Calculated properties

| Formula | Symmetry | Functional | ΔE_f [eV atom⁻¹] |
|---|---|---|---|
| HfZrNb₂Si₈ | Imm2 | MACE-MPA-0 (machine-learned potential) | -0.51 |